Calculated properties

Y2AuCu3 in P4mm, tetragonal | HSE06 (remark: doubtful: it includes the strain energy of another functional's geometry) | formation energy from the elements: -0.38 eV/atom
In4AlAs3Sb2 in Cm | optPBE-vdW (remark: doubtful: it includes the strain energy of another functional's geometry) | formation energy from the elements: -0.19 eV/atom
ZrGaSe in P4/nmm, tetragonal | r2SCAN | formation energy from the elements: -1.09 eV/atom
SrMg2P2O8 in R-3, rhombohedral | PBEsol | formation energy from the elements: -2.76 eV/atom
YHfCu4Al2 in P-6m2, hexagonal | rVV10 | formation energy from the elements: -0.35 eV/atom
In2Ga2STe2Se in Pm, monoclinic | r2SCAN+D3(BJ) | formation energy from the elements: -0.54 eV/atom
Cd3Hg2STe4 in R3m, rhombohedral | r2SCAN+rVV10 | formation energy from the elements: -0.39 eV/atom
Ag2ZrCl6 in R-3 | PET-MAD-S 1.6 (machine-learned potential) | formation energy from the elements: -1.46 eV/atom
ZrRu2In in Fm-3m | TM | formation energy from the elements: -0.42 eV/atom
RuSi2 in Fm-3m | r2SCAN | formation energy from the elements: -0.24 eV/atom [measured: RuSi2 (phase not stated): formation enthalpy = -16 kcal/mol (298 K)]
Na2LiBrI2 in Cmcm | r2SCAN | formation energy from the elements: -1.64 eV/atom
Pt4Cu in I4/mmm | optB88-vdW | formation energy from the elements: -0.05 eV/atom
HfRuNiSi2 in I-4m2, tetragonal | rVV10 | formation energy from the elements: -0.61 eV/atom
K2BaSrI6 in C2/m, monoclinic | PBEsol | formation energy from the elements: -1.82 eV/atom
Zr3TiN2 in Amm2, orthorhombic | rSCAN (remark: doubtful: it includes the strain energy of another functional's geometry) | formation energy from the elements: -1.41 eV/atom
ScRuNiAl in F-43m, cubic | LDA | formation energy from the elements: -0.68 eV/atom
MgCdCu4O6 in Pmm2, orthorhombic | r2SCAN | formation energy from the elements: -1.13 eV/atom
TiNb3Mo2C3 in P3m1, trigonal | r2SCAN | formation energy from the elements: -0.50 eV/atom
In3Al3Sb5As in P3m1, trigonal | PET-OMAD-S (machine-learned potential) | formation energy from the elements: -0.11 eV/atom
TiRuAl in Cmcm, orthorhombic | AM05 | formation energy from the elements: -0.50 eV/atom
Ti3InAl2 in P4/mmm, tetragonal | r2SCAN | formation energy from the elements: -0.39 eV/atom
TiSn in P6_3/mmc, hexagonal | r2SCAN | formation energy from the elements: -0.16 eV/atom
Rb2V2Br5Cl in Amm2, orthorhombic | PBEsol (remark: not the ground state) | formation energy from the elements: -1.35 eV/atom
CuYCl4 in I-4, tetragonal | PBEsol (remark: doubtful: it relaxed to a cell whose proportions differ from the given one's by over 8%) | formation energy from the elements: -1.58 eV/atom